Computed values

Calculations on a C atom (in a molecule with no bond to the surface; bonded to H and 2 C; one of 5 alike) of intact adsorbed aniline on amorphous SiO2 with 4.1 OH per nm² (coverage 0.69 per nm²) with PBEsol ΔSCF on r2SCAN+rVV10 geometries (remark: not checked against measurements; one small patch, and a learned potential made the glass; the surface is metastable, as it has a lower form) yield a core-level C 1s binding-energy shift (relative to C bonded to H and 2 C in gaseous aniline, 1.39 and 1.39 Å from its heavy neighbours) of -0.15 eV. With r2SCAN ΔSCF on r2SCAN+rVV10 geometries, we obtain for a C atom (bonded to 3 H and N; one of 6 alike) of intact adsorbed SiH(NMe2)3 on pristine (0001) facet of α-phase Al2O3 (coverage 0.73 per nm²) (remark: not checked against measurements) a core-level C 1s binding-energy shift (relative to C bonded to 3 H and N in gaseous SiH(NMe2)3) of 0.39 eV, an initial-state part of the C 1s shift (relative to C bonded to 3 H and N in gaseous SiH(NMe2)3) of 1.46 eV and a final-state (screening) part of the C 1s shift (relative to C bonded to 3 H and N in gaseous SiH(NMe2)3) of -1.07 eV. Calculations on a C atom (in C2H5; bonded to 3 H and C) of reacted AlEt3 (split into C4H10Al (on Ge) and C2H5 (on Si)) on Si0.5Ge0.5(100)-(2×1), with one H on each dimer atom (coverage 0.82 per nm²) with PBEsol ΔSCF on r2SCAN+rVV10 geometries (remark: not checked against measurements; one random arrangement of the alloy; other products may be lower) yield a core-level C 1s binding-energy shift (relative to C bonded to 3 H and C in gaseous AlEt3) of -0.46 eV. With PBEsol ΔSCF on r2SCAN+rVV10 geometries, we obtain for a C atom (in C10H24MoN3; bonded to N and 3 C; one of 2 alike) of the adsorbed product of the step Si-H* + Mo(NtBu)2(NMe2)2 → Si-Mo(NtBu)2(NMe2)* + HNMe2 on hydrogen-passivated Si(100)-2×1 surface with a single H on every dimer atom (coverage 0.85 per nm²) (remark: not checked against measurements; the product may have lower forms) a core-level C 1s binding-energy shift (relative to C bonded to N and 3 C in gaseous Mo(NtBu)2(NMe2)2) of -0.29 eV. Calculations on a C atom (in C2H6Al; bonded to 3 H and Al, and to Mo of the surface) of the adsorbed product of the step AlMe3 → AlMe2* + Me* on Mo(110) (clean surface) (coverage 0.89 per nm²) with RPBE ΔSCF on r2SCAN+rVV10 geometries (remark: not checked against measurements; the product may have lower forms) yield a core-level C 1s binding-energy shift (relative to C bonded to 3 H and Al in gaseous AlMe3, after adding the adsorbate-free surface's work function) of -1.49 eV. With HSE06 ΔSCF on r2SCAN+rVV10 geometries, we obtain for a C atom (bonded to O and Co) of intact adsorbed CoCp(CO)2 on hydroxylated monoclinic HfO2 (-111) facet with 2.3 terminal OH and 2.3 μ-OH groups per nm² (coverage 0.76 per nm²) (remark: not checked against measurements; a bond of the surface opens; less sure, as electrons probably drifted into a level that the hole pulls down) a core-level C 1s binding-energy shift (relative to C bonded to O and Co in gaseous CoCp(CO)2) of -1.26 eV. Calculations on a C atom (bonded to H, O and 2 C) of intact adsorbed AlMe2(OiPr) on bare CoSi2(111), ending in a Si-Co-Si trilayer (coverage 0.91 per nm²) with RPBE ΔSCF on r2SCAN+rVV10 geometries (remark: not checked against measurements; at best metastable, as a reacted form is lower) yield a core-level C 1s binding-energy shift (relative to C bonded to H, O and 2 C in gaseous AlMe2(OiPr), after adding the adsorbate-free surface's work function) of -0.65 eV. With r2SCAN ΔSCF on r2SCAN+rVV10 geometries, we obtain for a C atom (in CH3; bonded to 3 H, and to 3 Ru of the surface) of the adsorbed product of the step SiMe3* → SiMe2* + Me* (earlier: SiMe3(NMe2) dissociates at its bond to NMe2) on Ru(0001) (clean surface) (coverage 0.99 per nm²) (remark: not checked against measurements; the product may have lower forms) a core-level C 1s binding-energy shift (relative to C bonded to 3 H and Si in gaseous SiMe3(NMe2), after adding the adsorbate-free surface's work function) of -0.48 eV, an initial-state part of the C 1s shift (relative to C bonded to 3 H and Si in gaseous SiMe3(NMe2), after adding the adsorbate-free surface's work function) of 2.79 eV and a final-state (screening) part of the C 1s shift (relative to C bonded to 3 H and Si in gaseous SiMe3(NMe2), after adding the adsorbate-free surface's work function) of -3.27 eV. Calculations on a C atom (bonded to 1 F at 1.43 Å and 3 Si at 1.88 to 1.90 Å; bonded to the added F; 0.8 Å into the 4H-SiC from the interface at the C face (000-1) of 4H-SiC) at a C dangling bond (backed by three Si) with added F (charge -2; 0.1 Å into the 4H-SiC from the interface at the C face (000-1) of 4H-SiC) in a stack of SiO2/4H-SiC (polar faces, model 3) with HSE06 ΔSCF (remark: atoms' shifts narrowly missed their lab check; one small model of the interface) yield a core-level C 1s binding-energy shift (relative to the same atom without the defect) of 0.71 eV. With HSE06 ΔSCF on r2SCAN geometries, we obtain for substitutional O on the N site paired with substitutional C on the N site in β-silicon nitride (space group P63/m) (charge 0, on the N site with 3 Si at 1.73 to 1.74 Å and the N site with 3 Si at 1.73 Å, atom: C with 3 Si at 1.71 to 1.76 Å, part of the defect) (remark: such values missed their lab check) a core-level C 1s binding-energy shift (relative to C on Si's site at charge 0) of -8.30 eV. Calculations on a C atom (bonded to 2 H, N and C) of intact adsorbed HNEtMe on bare RuAl(110) (coverage 1.00 per nm²) with RPBE ΔSCF on r2SCAN+rVV10 geometries (remark: not checked against measurements) yield a core-level C 1s binding-energy shift (relative to C bonded to 2 H, N and C in gaseous HNEtMe, after adding the adsorbate-free surface's work function) of -0.51 eV. Calculations on a C atom (bonded to H and 2 C, and to Ni of the surface) of intact adsorbed MgCp2 on bare NiAl(110) (coverage 1.08 per nm²) with PBEsol ΔSCF on r2SCAN+rVV10 geometries (remark: not checked against measurements; partly dissociated, with a bond stretched by over 18%) yield a core-level C 1s binding-energy shift (relative to C bonded to H, 2 C and Mg in gaseous MgCp2, after adding the adsorbate-free surface's work function) of -1.13 eV.